Simulation summary

According to r²SCAN, the (010) surface of Sc7Te (space group Cmcm) (ending in 2 Sc over Sc) has a surface formation energy of 1.17 J/m2.
At the r²SCAN level, the neutral silicon vacancy in Ca4Al2Si2O11 (space group C2) (in the silicon-rich limit) shows a formation enthalpy of 12.50 eV.
At the HSE level, the complex formed by the aluminum vacancy and an yttrium-for-aluminum substitution in α-aluminum oxide (remark: Y_Al–v_Al(+1) can rearrange into a lower defect; the host may rearrange around Y_Al–v_Al(+1); Y_Al–v_Al can rearrange into a lower defect) shows an E(0/+1) - E_VBM of 1.01 eV and an E_CBM - E(0/+1) of 7.09 eV.
According to r²SCAN+U, a substitutionally disordered alloy of (Ni0.25Fe0.75)2GeO4 (space group Fd-3m) has a formation energy of -1.68 eV per atom.
According to r²SCAN+rVV10 with HSE06 band edges, a nitrogen-for-sulfur substitution in Sr3TeS2 (space group Immm) has an unpaired-spin count for q = +1 of 2, an unpaired-spin count for q = 0 of 1 and an unpaired-spin count for q = -1 of 0.00.
According to HSE, O on F's site next to a vacancy of Ca in CaF2 (space group Fm-3m) (remark: the host may rearrange around O_F–v_Ca(-1); O_F–v_Ca can rearrange into a lower defect; the host may rearrange around v_Ca(0)) has a complex binding energy (neutral defects, isolated defects minus complex) of 0.90 eV.
According to r²SCAN+rVV10, AgSnTeSe (space group R-3m) has a distance between the nearest silver and selenium atoms of 2.71 Å and a distance between the nearest tin and tellurium atoms of 2.93 Å.
According to r²SCAN+rVV10, a substitutionally disordered alloy of Pt(Te0.74S0.26)2 (space group P-3m1) has a heat of mixing of 48.0 meV/atom, a solid-solution interaction parameter W of 0.374 eV per shared site, a crystallographic density Dx of 9.33 g/cc and a departure of the cell volume from Vegard's law (positive if larger) of 2.2 %.
At the HSE level, the CuNbO3F (100) surface (space group P-1) (terminated by F over CuNbO2, from the bulk band edges) shows an electron affinity of 4.76 eV.
According to HSE, the phosphorus vacancy in zinc-blende gallium phosphide (space group F-43m) (remark: v_P(-3) can rearrange into a lower defect; v_P can rearrange into a lower defect; a lower state of v_P(-3) may be missing) has an E(-3/-1) - E_VBM of 2.08 eV and an E_CBM - E(-3/-1) of 0.16 eV.
According to r²SCAN with HSE06 band edges, Mg vacancy in Mg2SiSe4 (space group Pnma) (site 4c at 0.23 0.25 0.49, in the growth that favours it most) (remark: further charges may be stable) has a formation energy with the Fermi level at midgap of 0.45 eV.
At the r²SCAN with HSE06 band edges level, Sr vacancy in SrAgP (space group P63/mmc) shows an E(-1/0) - E_VBM of 0.01 eV, an E_CBM - E(-1/0) of 0.88 eV, an E(-2/-1) - E_VBM of 0.02 eV and an E_CBM - E(-2/-1) of 0.86 eV.
According to r²SCAN+rVV10 with HSE06 band edges, Se vacancy in CsAs2Se3 (space group Pnma) (site 8d at 0.12 0.51 0.34) (remark: further charges may be stable) has an unpaired-spin count for q = +2 of 0.00, an unpaired-spin count for q = +1 of 1, an unpaired-spin count for q = 0 of 0.00 and an unpaired-spin count for q = -2 of 0.00.
According to HSE, Nd on Ba's site in BaNdGaO4 (space group P212121) (remark: 4f levels left out) has an E(-1/+1) - E_VBM of 4.44 eV and an E_CBM - E(-1/+1) of 1.04 eV.
At the DD-RSH-CAM level, a sulfur-for-phosphorus substitution in AlSiP3 (space group Pnma) (crystallographic site 4c, frac. coords. [0.11, 0.25, 0.09]) shows an E(0/+1) - E_VBM of 0.77 eV and an E_CBM - E(0/+1) of 0.01 eV.
According to r²SCAN with HSE06 band edges, an interstitial hydrogen atom in Sn3GeO8 (space group Immm) has an E(0/+1) - E_VBM of 2.85 eV and an E_CBM - E(0/+1) of 0.02 eV.
At the r²SCAN with HSE06 band edges level, a selenium-on-zinc antisite defect in Zn8TeSe7 (space group F-43m) (Wyckoff position 16e at (0.13, 0.13, 0.13)) shows an E(+1/+2) - E_VBM of 0.22 eV, an E_CBM - E(+1/+2) of 1.91 eV, an E(0/+1) - E_VBM of 0.49 eV, an E_CBM - E(0/+1) of 1.63 eV, an E(-1/0) - E_VBM of 1.72 eV and an E_CBM - E(-1/0) of 0.41 eV.
According to HSE, a hafnium-on-barium antisite defect in Ba3Hf2O7 (space group I4/mmm) (Wyckoff position 4e at (0, 0, 0.19)) (remark: further charges may be stable) has an E(+1/+2) - E_VBM of 4.40 eV, an E_CBM - E(+1/+2) of 0.78 eV, an E(0/+1) - E_VBM of 4.45 eV and an E_CBM - E(0/+1) of 0.73 eV.
According to HSE, the complex formed by a calcium-for-yttrium substitution and an aluminum-for-yttrium substitution in bixbyite yttria (remark: the host may rearrange around Al_Y–Ca_Y(+1); the host may rearrange around Ca_Y(+1)) has a complex binding energy (Fermi level at the host's own trapped hole's level, isolated defects minus complex) of 0.11 eV.
According to r²SCAN, the (100) surface of Mg2Si2As3P (space group C2) (ending in half a plane of As over MgSi, from the bulk band edges) has an electron affinity of 4.08 eV.
At the r²SCAN+rVV10 with HSE06 band edges level, a sulfur-for-bromine substitution in InBr3 (indium(III) bromide) (space group R-3) (optimal growth conditions for forming the defect) shows a defect formation energy ΔHD,q (q = +3, EF = EV) of -0.59 eV, a defect formation energy ΔHD,q (q = +2, EF = EV) of 0.14 eV, a defect formation energy ΔHD,q (q = +1, EF = EV) of 0.41 eV, a defect formation energy ΔHD,q (q = 0, EF = EV) of 1.62 eV and a defect formation energy ΔHD,q (q = -1, EF = EV) of 3.48 eV.
At the r²SCAN level, the SrInSn (10-14) surface (space group P63/mmc) (terminated by In over Sn, Sn, In and 4 Sr) shows a WF of 3.78 eV.
At the r²SCAN+rVV10 level, the CH3NH3AsO2·H2O (001) surface (space group P21) (terminated by H (out of 3 H) over O, from the bulk band edges) shows an electron affinity of 1.21 eV.
At the r²SCAN level, the Y4Ni3Pt (001) surface (space group Pm) (terminated by Y over Ni and Pt and, on the other side, terminated by Y over Ni, Ni, Y, Y and Pt) shows an average surface energy of 1.44 J/m2 and a mean surface stress (fxx + fyy)/2 (tension positive) of 1.7 N/m.